Calculations on an O atom (neighbours Ga at 2.00 Å (which has 5 O), Zn at 2.00 Å (4 O), Zn at 2.06 Å (4 O), In at 2.36 Å (6 O)) in a-InGaZnO4 cooled at a rate of 3 × 10¹² K/s (defect-free, quenched sample 3, 1 eV broadening, energy scale calibrated to ZnO's measured peak) with r2SCAN with half a core hole (remark: such values missed their lab check; a learned potential made the glass) yield an onset energy of the oxygen K-edge NEXAFS spectrum at the 0.25 Mb level of 531.98 eV, an O K-edge XAS centroid (528–548 eV) of 538.51 eV, an O K-edge XAS peak position (1st of 3 peaks) of 534.5 eV, an energy of the 2nd of 3 peaks in the O K-edge XANES of 536.7 eV and an E_peak (O K-edge absorption, peak 3 of 3) of 538.8 eV.